CsF (110) (Fm3̄m)/TiO₂ (110) (P4₂/mnm) interface, fit 2
functional: r²SCAN+rVV10
ideal work of separation (W_sep): 0.586 J m-2
minimum interfacial distance: 1.85 angstrom
interfacial dipole: -2.30 eV